Compound, System, Theory, Remark, Lattice thermal conductivity at 200 K [W/(m K)], Lattice thermal conductivity at 400 K [W/(m K)], Lattice thermal conductivity at 600 K [W/(m K)]
4H-silicon carbide, "carbon-site gadolinium, polytype 4H, C k-site, q = +2, 1 unpaired e⁻, Gd relaxed off-site, carrier scattering excluded, N_def = 1E20/cm³, directional avg.", PBEsol (partly with r2SCAN force constants) + T-matrix and Boltzmann transport, "the same calculation in r2SCAN missed its lab check on dopants that give free carriers; the defect's scattering is probably a little low; leaves out scattering by the defect's spin or reorientation; may not be converged in the phonon mesh; from a small supercell, whose images affect the defect strongly; rough, as its distortion may be an artifact of one k-point", 100, 65.3, 52.1